When antimony incorporated on the sulfur sublattice (Sb_S) in a sheet of GaS (1 in 18) is calculated with HSE, the computed maximum bandgap in the neighbourhood of the Fermi energy is 2.011 eV, the computed electronic gap between occupied and empty levels is 0.765 eV, the net spin magnetization integrated over the cell is 1 μ_B and the highest spin moment of any atom is 0.252 μ_B.
We ran r2SCAN+rVV10 on rutile SnO2 (space group P4_2/mnm) and found that its computed energy gap is 1.7 eV. Experimentally, it has a band gap of 3.6 eV (n-type).